Q: What does r²SCAN give for BaMg2Pt3 [P6/mmm]?
A: The avg. Bader charge (Ba) is 1.25 e, the avg. Bader charge (Mg) is 1.56 e and the avg. Bader charge (Pt) is -1.45 e.

Q: What does r2SCAN+rVV10 give for C10H8Cl2N2O3S2Sb2 [P-1]?
A: The avg. Bader charge (N) is -0.74 e, the avg. Bader charge (H) is 0.13 e, the avg. Bader charge (Sb) is 1.74 e, the avg. Bader charge (C) is 0.14 e, the avg. Bader charge (O) is -0.89 e and the avg. Bader charge (S) is -0.19 e.

Q: What does r²SCAN give for Sr2InNbO6 [Fm-3m]?
A: The avg. Bader charge (Sr) is 1.66 e, the avg. Bader charge (In) is 2.00 e, the avg. Bader charge (Nb) is 2.88 e and the avg. Bader charge (O) is -1.36 e.

Q: What does r²SCAN give for Cu2AuZn2 [C2/m]?
A: The avg. Bader charge (Cu) is 0.03 e, the avg. Bader charge (Au) is -0.78 e and the avg. Bader charge (Zn) is 0.35 e.

Task: estimate the r²SCAN result for monoclinic Sc2Se3 [C2/c].
Answer: avg. Bader charge (Sc) 1.80 e and avg. Bader charge (Se) -1.20 e

Q: What does r²SCAN give for orthorhombic AgIn3Sn2 [Cmmm]?
A: The avg. Bader charge (Ag) is -0.29 e, the avg. Bader charge (In) is 0.13 e and the avg. Bader charge (Sn) is -0.05 e.

Q: What does r²SCAN give for hexagonal NaPt2Se3 [P6_3mc]?
A: The avg. Bader charge (Na) is 0.86 e, the avg. Bader charge (Pt) is -0.05 e and the avg. Bader charge (Se) is -0.26 e.

Q: What does r2SCAN+U give for monoclinic BaFe(PO4)F2 [P2_1/c]?
A: The avg. Bader charge (Ba) is 1.72 e, the avg. Bader charge (Fe) is 2.09 e, the avg. Bader charge (P) is 3.87 e, the avg. Bader charge (O) is -1.53 e and the avg. Bader charge (F) is -0.78 e.